B3LYP-D4/C-PCM predicts that the third intermediate in the aqueous cleavage of the Ge-O bond of Ge(OH)F2-OSiH3 (a cluster model of SiGe's oxide) by HF2⁻ (3 further explicit waters, etchant at 1 mol/L, associative path; at this point: adduct) has a distance between the central Ge and the leaving O of 2.015 Å.